First-principles data

r²SCAN predicts that O hopping between interstitial positions in tantalum (Ta) [Im-3m, cubic] (at the highest saddle for diffusion in three dimensions, O next to 4 Ta) has a minimum O-Ta distance of 2.03 Å, a d(O–nearest ideal Ta site) of 1.85 Å and an O jump distance of 1.65 Å.